Simulation summary

1. monoclinic ordered Al0.25In0.25Ga0.5P0.75As0.25 (space group Pm): GFN1-xTB (tight binding) mean atomic volume 23.0 A^3/atom
2. trigonal ScAlBN3 (space group P3m1): PET-OMat-S (machine-learned potential) heat of formation -0.98 eV/atom
3. trigonal HfSSe (space group P3m1), -1% biaxial strain in the (0001) plane: GW (G0W0 from PBE) computed band-gap energy 1.08 eV
4. monoclinic ordered In0.75Al0.25Sb (space group Cm), Cm order with 33% unlike pairs: PET-OMAD-S (machine-learned potential) mean atomic volume 33.1 A^3/atom
5. cubic TiMo (space group Pm-3m): PBEsol DOS within ~0.2 eV of E_F 1.688 states/eV per atom, mean Fermi speed 4.241 10⁵ m/s, ΔE relative to Cmmm 45.51 meV/atom
6. rhombohedral ordered Ta0.5Nb0.5Si (space group R-3m): PBE DOS within ~0.2 eV of E_F 0.626 states/eV per atom
7. cubic lead zirconate (space group Pm-3m), at 8 GPa: PBE cell parameter a 4.123 angstrom, ρ 8.206 g/cc, mean NN distance 2.232 angstrom, shortest Pb–neighbor distance in the first coordination shell 2.916 angstrom, maximum first-shell bond length around lead 2.916 angstrom, ΔV/V -4.522 % [experimental value: PbZrO3 (cubic perovskite, Pm-3m) at ambient pressure: density = 7.9826 g/cm³ (520 K, X-ray density from lattice constant); PbZrO3 (cubic perovskite, paraelectric, Pm-3m) at ambient pressure: a = 4.16 Å (523 K)]
8. hexagonal lanthanum oxide (space group P-3m1), +2% uniaxial strain along [1-100]: PBE0 computed band-gap energy 6.00 eV [experimental value: unstrained La2O3 (P-3m1): band gap = 6.0 eV]
9. tetragonal ordered Rb0.5Li0.5SnCl3 (space group P4/mmm), at 3 GPa: PBE mean atomic volume 31.1 A^3/atom
10. Fe2VAs3O12 (space group Cmm2): r2SCAN maximum atom-resolved spin moment 4.110 μB
11. tetragonal TiFeCoCu (space group P4mm): r2SCAN (remark: doubtful) magnetization M 0.75 μ_B/atom
12. monoclinic CoPd2Mn (space group Cm): MACE-MPA-0 (machine-learned potential) heat of formation -0.03 eV/atom